Formula  System  Method  Remark  Solution energy per Ga, taking up β-Ga$_2$O$_3$ and giving off monoclinic ZrO$_2$ [eV per Ga]  Change in vacuum-level offset upon doping (face nearer the dopants minus far face) [eV]
unsupported 6-cation-layer ZrO$_2$ (001) slab cleaved from the monoclinic P21/c phase  2×1 cell, bare, 2 Ga_Zr + 1 V_O per 54 Å² cell, dopants in the second cation layer  LDA on r2SCAN+rVV10 geometries  not checked against measurements; the doped film is only metastable  0.732  0.32